r2SCAN+rVV10 predicts that monoclinic (P21/c) Hf0.5Zr0.5O2 with Li on 6.25% of the cation sites and compensating vacancies on 4.69% of the O sites (stress-free, one quasi-random Hf15Zr15Li2O61 cell) has a Bader charge of Li (average) of 0.91 e, a Bader charge of Hf (average) of 2.71 e, a Bader charge of Zr (average) of 2.67 e and a Bader charge of O (average) of -1.35 e.